compound, space group, method, result
U2H2BrCl3, P3m1, r2SCAN+rVV10, average U Bader charge 1.97 e; average H Bader charge -0.59 e; average Br Bader charge -0.64 e; average Cl Bader charge -0.71 e
Ge₂Rh₂Tm, I4/mmm, r²SCAN, average Tm Bader charge 1.72 e; average Rh Bader charge -0.70 e; average Ge Bader charge -0.16 e
Ag₂Sc₈Sn, C2/m, r²SCAN, average Sc Bader charge 0.95 e; average Ag Bader charge -2.50 e; average Sn Bader charge -2.32 e
Ca₃CuGe₂, Pnma, r²SCAN, average Ca Bader charge 1.36 e; average Cu Bader charge -0.60 e; average Ge Bader charge -1.74 e